Computed values

pre-reaction complex of the gas-phase protolysis TaCl5 + (CH3)3CNH2 → Ta((CH3)3CNH)Cl4 + HCl, multiplicity = 1 / r2SCAN-D4//ωB97X-D3(BJ) (remark: not checked against measurements) / 298 K enthalpy referenced to the isolated reactants -117.6 kJ mol⁻¹
the reactant complex of the gas-phase ligand exchange AlF3 + SiH2Cl2 → AlClF2 + SiH2ClF, singlet / PW6B95-D3(BJ)//ωB97X-D3(BJ) (remark: not checked against measurements) / 298 K enthalpy referenced to the isolated reactants -60.3 kJ mol⁻¹
reaction intermediate of Rh(CH2CHCH2)(CO)2 + SiH2Cl2 → RhCl(CO)2 + SiH2ClCH2CHCH2 (ligand exchange, gas phase), S = 0, has the new Rh–Cl bond and the Rh–C bond to be cleaved, lacks the other reacting bonds / PW6B95-D3(BJ)//ωB97X-D3(BJ) (remark: not checked against measurements) / 298 K enthalpy referenced to the isolated reactants 24.8 kJ mol⁻¹
the reactant complex of the gas-phase reaction Hf(CH3)2Cp2 + SiF(OH)(OSiH3)2 → Hf(OSiF(OSiH3)2)(CH3)2Cp + CpH, singlet; second reactant: a molecular model of a silanol beside a fluoride; surface modeled: silica / PBE0-D3(BJ)//ωB97X-D3(BJ) (remark: not checked against measurements) / 298 K enthalpy referenced to the isolated reactants -29.5 kJ mol⁻¹
reaction intermediate of TiBr4 + AlCl3 → TiBr3Cl + AlBrCl2 (ligand exchange, gas phase), singlet spin state, old bonds retained alongside the new / ωB97M-V//ωB97X-D3(BJ) (remark: not checked against measurements) / 298 K enthalpy referenced to the isolated reactants -49.0 kJ mol⁻¹
product complex of the gas-phase ligand exchange Ru(C2H5)Cp(CO)2 + AlI3 → RuCpI(CO)2 + Al(C2H5)I2, multiplicity = 1 / r2SCAN-D4//ωB97X-D3(BJ) (remark: not checked against measurements) / 298 K enthalpy referenced to the isolated reactants -80.2 kJ mol⁻¹
reactant complex of the gas-phase ligand exchange MoH2Cp2 + Al(C2H5)3 → MoH(C2H5)Cp2 + AlH(C2H5)2, multiplicity = 1 / PW6B95-D3(BJ)//ωB97X-D3(BJ) (remark: not checked against measurements) / 298 K enthalpy referenced to the isolated reactants -88.6 kJ mol⁻¹
reactant complex of the gas-phase ligand exchange Ir(acac)(CO)2 + BCl3 → IrCl(CO)2 + BCl2OC(CH3)(CHC(CH3)(O)), singlet; acac: acetylacetonate / ωB97M-V//ωB97X-D3(BJ) (remark: not checked against measurements) / 298 K enthalpy referenced to the isolated reactants -22.2 kJ mol⁻¹